Simulation summary

formula & symmetry & functional & volume [Å³ per atom] \\
\hline
Sn4SiGe3 & Cm & GFN1-xTB (tight binding) & 28.1 \\
Ga3 Ru1 Sr1 & I4mm, No. 107 & LAK & 21.2 \\